## Ba$_3$MgSb$_2$O$_9$ (space group P6$_3$/mmc, #194), $\mathrm{Vac_{O}}$, 6h position, fractional coordinates 0.52, 0.04, 0.25
DD-RSH-CAM results
remark: further charges may be stable
transition level ε(2+/0) measured from the VBM: 3.97 eV
transition level ε(2+/0) measured down from the CBM: 2.48 eV
transition level ε(0/2-) measured from the VBM: 5.29 eV
transition level ε(0/2-) measured down from the CBM: 1.16 eV